Compound	System	Method	Shortest Mo-Ru distance [Å]	Bader charge of the Mo solute [e]	Expansion normal to the boundary, relative to the clean one [Å]
Mo at the (101̄2)[12̄10] symmetric tilt grain boundary in hcp Ru	substitutional (Ru replaced), solute loading 1.46 atoms per nm²	DFT (r2SCAN)	2.59	0.84	0.01